Simulation summary

Within DFT-PBEsol, a P-for-Sn substitution in ordered Si0.5Ge0.375Sn0.125 (P3m1) (sublattice concentration 1/4) is found to have an energy of substitution of -0.05 eV. Within DFT (LDA), a Nb-for-W substitution (next to 3 S and 3 Se) in ordered WS0.5Se1.5 (P3m1) (sublattice concentration 1/8) (remark: doubtful: it includes the strain energy of another functional's geometry) is found to have an energy of substitution of -0.91 eV. A Sn-for-In substitution in pyrochlore indium germanate (sublattice concentration 1/8) was studied in MACE-MPA-0 (machine-learned potential), where its energy of substitution equals 0.64 eV. Within DFT-PBEsol, Se substituting for As in Al2SbAs (P-4m2) (1 in 8) (remark: doubtful) is found to have an energy of substitution of 0.35 eV. Within DFT (LDA), As substituting for Si (site 1 of 7) in GeSi7 (Pm) (1 in 28) (remark: doubtful: it includes the strain energy of another functional's geometry) is found to have an energy of substitution of 0.48 eV. A Si-for-Sb substitution (site 1 of 5) in ordered Ga0.8Al0.2Sb (Cm) (sublattice concentration 1/15) was studied in DFT (r2SCAN) (remark: doubtful), where its energy of substitution equals 0.84 eV. Within MACE-MPA-0+D3(BJ) (machine-learned potential), a Zn-for-Al substitution (site 3 of 4) in Al4TeSeS2 (P3m1) (sublattice concentration 1/16) is found to have an energy of substitution of 0.61 eV. Within r2SCAN+rVV10, a F-for-S substitution (3-fold site) in PbZnS2 (R3m) (sublattice concentration 1/14) is found to have an energy of substitution of -0.86 eV.